| formula | symmetry | theory | density of electronic states at εF [per eV per atom] |
|---|---|---|---|
| Au2AlSn | P21/m | r2SCAN | 0.30 |
| Al6 Pd5 Rh1 | Cmmm, No. 65 | r2SCAN | 0.36 |
| Au1 Ir2 La3 Mg3 | P6̄2m, No. 189 | r2SCAN | 0.68 |
| Sc2Pt2In3Al | Cm | r2SCAN | 0.39 |